First-principles data

Au₂CuIn [P4/mmm, #123] / PET-OMAD-S (machine-learned potential) / formation energy from the elements -0.08 eV per atom
NiAg₆ [I4/mmm, #139] / GGA-PBEsol / density of electronic states g(E) within roughly 0.2 eV on either side of the Fermi level 0.441 states/eV per atom / polycrystalline shear modulus in the Voigt-Reuss-Hill approximation 39.18 GPa / isotropic Young's modulus in the Voigt–Reuss–Hill (VRH) scheme 106.7 GPa / ν (Hill average) 0.362 / isotropic aggregate VP 4.123 km s⁻¹ / transverse elastic wave velocity in the polycrystal 1.917 km s⁻¹
alpha-O [C2/m], at 1.5 GPa / DFT-LDA / net magnetization 1.00 μ_B/atom
WIr2Co [I4/mmm] / SCAN / density of electronic states g(E) within roughly 0.2 eV on either side of the Fermi level 0.443 states/eV per atom / mean carrier speed at the Fermi energy 5.461 10⁵ m/s / near-EF spin polarization 0.70 % / highest spin magnetic moment among all atomic sites 1.804 μ_B
Y₄IrTe₃ [Cmmm, #65], Imma order / optB88-vdW (remark: doubtful: a label or description may not fit the structure that was computed) / density of electronic states g(E) within roughly 0.4 eV on either side of the Fermi level 0.645 states/eV per atom
urea (CH₄N₂O) [P-42₁m, #113], at 6 GPa / HSE06+D3 / volume change -17.00 %
PdCo₂Pt₅Ni₂ [P2/m, #10], -2% uniaxial strain along [100] / r²SCAN / lattice parameter a 4.518 Å / unit-cell edge length b 2.725 Å / lattice parameter c 11.06 Å / volumetric mass density 16.14 g/cm3 / mean distance to the closest neighbouring atom 2.609 Å / shortest Ni nearest-neighbour distance 2.609 Å
In₂B₂P₃As [P3m1, #156] / vdW-DF-cx / formation energy from the elements 0.06 eV per atom
NiSiP₂ [P-4m2, #115], P-4m2 order / GGA-PBEsol / calculated energy gap 0.00 eV
In₃PAs₂ [P-3m1, #164] / HSE / formation energy from the elements -0.07 eV per atom
Cu₄ZnGa₃ [R-3m, #166] / HSE / calculated energy gap 0.00 eV
Hf₄TiSe₅Te₅ [P3m1, #156] / r2SCAN-L / density of electronic states g(E) within roughly 0.4 eV on either side of the Fermi level 0.284 states/eV per atom